Simulation summary

Compound & Space group & Functional & Result \\
\hline
Lu2SnI2 & P-3m1 & r2SCAN+rVV10, for the best-conducting or the mean polarisation & threshold energy for interband transitions to give ε″ = 1 (most conductive or averaged polarisation) 0.63 eV \\
2H-NbTe$_2$ & - & r2SCAN+rVV10, for the best-conducting or the mean polarisation & threshold energy for interband transitions to give ε″ = 1 (most conductive or averaged polarisation) 0.57 eV; lowest plasmon energy for the most conductive or the average polarisation 18.42 eV \\
potassium iridium carbide K$_2$IrC$_2$ & P$\bar{3}$m1 & r2SCAN+rVV10, for the best-conducting or the mean polarisation & threshold energy for interband transitions to give ε″ = 1 (most conductive or averaged polarisation) 2.43 eV \\
Sr2Ti2O5 & P4/mmm & r2SCAN, for the best-conducting or the mean polarisation & threshold energy for interband transitions to give ε″ = 1 (most conductive or averaged polarisation) 4.08 eV; lowest plasmon energy for the most conductive or the average polarisation 2.33 eV \\
lithium copper chloride Li$_3$CuCl$_2$ & P4/nmm & r2SCAN, for the best-conducting or the mean polarisation & threshold energy for interband transitions to give ε″ = 1 (most conductive or averaged polarisation) 0.67 eV \\
SrInN & P4/nmm & r2SCAN+rVV10, for the best-conducting or the mean polarisation & threshold energy for interband transitions to give ε″ = 1 (most conductive or averaged polarisation) 0.42 eV \\
ruthenium boride RuB & P$\bar{6}$m2 & r2SCAN, for the best-conducting or the mean polarisation & threshold energy for interband transitions to give ε″ = 1 (most conductive or averaged polarisation) 0.68 eV; lowest plasmon energy for the most conductive or the average polarisation 13.57 eV \\
tungsten beryllium boride WBeB & P$\bar{6}$m2 & r2SCAN, for the best-conducting or the mean polarisation & threshold energy for interband transitions to give ε″ = 1 (most conductive or averaged polarisation) 0.60 eV \\